Simulation summary

## zirconium tin telluride (ZrSnTe10) (No. 38)
rev-vdW-DF2 results
remark: doubtful: the cell and its end members may not have kept one structure
energy of mixing from ZrTe5 and SnTe5 in the Cmcm structure: 16.18 meV/atom